Simulation summary

crystal	space group	case	method	result	measured
trigonal NaCuInGaO4	P3m1, #156	-	PBE+rVV10L	density of states at the Fermi level 0.164 states/eV per atom	-
trigonal Ge2Ga2Te5	P-3m1, #164	fixed Ge2Sb2Te5 cell	r2SCAN meta-GGA	density of states at the Fermi level 0.366 states/eV per atom	-
tetragonal Pb2HfNbO6	P4mm, #99	-	RPBE	density of states at the Fermi level 0.524 states/eV per atom	-
hexagonal TaSiC2	P6_3mc, #186	P = 9 GPa	DFT (PBEsol)	density of states at the Fermi level 0.359 states/eV per atom	-
FePdAgIn	F-43m	at 2 GPa	AM05	density of states at the Fermi level 0.783 states/eV per atom; mean Fermi velocity 3.670 10⁵ m/s; spin polarisation near the Fermi level -59.62 %; largest spin moment on one atom 3.092 μB	-
YAl2Si2	P-3m1	at 6 GPa	DFT (PBEsol)	density of states at the Fermi level 0.315 states/eV per atom	-
orthorhombic Cu2FeSn	Amm2, #38	P = 2 GPa	DFT (PBE)	density of states at the Fermi level 0.589 states/eV per atom; spin polarisation near the Fermi level -33.95 %; largest spin moment on one atom 2.304 μB	-
copper	-	-	DFT-LDA	density of states at the Fermi level 0.289 states/eV per atom; mean Fermi velocity 11.13 10⁵ m/s	-
monoclinic PtNiCu2	C2/m, #12	P = 3 GPa	WC	density of states at the Fermi level 0.581 states/eV per atom; mean Fermi velocity 4.630 10⁵ m/s	-
hexagonal tungsten phosphide	P-6m2, #187	-	r²SCAN+SOC	density of states at the Fermi level 0.362 states/eV per atom; mean Fermi velocity 6.962 10⁵ m/s	-
cubic Si4Ge3C	P-43m, #215	-	DFT (PBE)	density of states at the Fermi level 0.060 states/eV per atom	-
NbMoSe3S	P3m1	-	r²SCAN+rVV10	density of states at the Fermi level 0.464 states/eV per atom	-
Li2PdIn	F-43m	+2% uniaxial strain along [111]	revPBE	density of states at the Fermi level 0.393 states/eV per atom; mean Fermi velocity 8.543 10⁵ m/s; energy relative to the unstrained cell 1.685 meV/atom; uniaxial stress, positive in tension 1.681 GPa	-
alpha-iron	-	ε_[110] = +0.75%, uniaxial	DFT (PBEsol)	density of states at the Fermi level 0.957 states/eV per atom; mean Fermi velocity 4.138 10⁵ m/s; spin polarisation near the Fermi level 49.13 %; largest spin moment on one atom 2.166 μB; uniaxial stress, positive in tension 1.905 GPa	unstrained Fe (Im-3m): ordered moment 2.18 μB (for Fe, net of 3d and 4s parts, neutron diffraction)
rock-salt TaC	Fm-3m	+1.5% uniaxial strain along [111]	LAK	density of states at the Fermi level 0.298 states/eV per atom; mean Fermi velocity 10.36 10⁵ m/s	-
monoclinic CsYGa4H4	P2/m, #10	-	DFT (PBEsol)	density of states at the Fermi level 0.095 states/eV per atom	-